DFT results

Crystal & Symmetry & Case & Functional & Remark & Result \\
\hline
ZrNbRu2 & Fm-3m & (110) surface, 4.5 Å film & r2SCAN meta-GGA & - & density of states within about 0.2 eV of the Fermi energy 0.812 states/eV per atom \\
(1 1 0) CuNi$_3$Co$_6$ surface & Amm2 & 7.6 Å thin film & HSE06 hybrid DFT & doubtful: the run may have ended in a false, metastable or unconverged electronic or spin state & density of states within about 0.2 eV of the Fermi energy 0.138 states/eV per atom; spin polarisation near the Fermi level 9.73 %; max. atomic spin moment m$_s$ 2.233 μB \\
(1 1 0) Pd$_2$ZrSr surface & P4/mmm & 9.6 Å thin film & mBEEF & - & density of states within about 0.2 eV of the Fermi energy 0.702 states/eV per atom \\
(1 0 0) RhCaSi surface & P4/nmm & 10.2 Å thin film & rev-vdW-DF2 & - & density of states within about 0.2 eV of the Fermi energy 0.599 states/eV per atom \\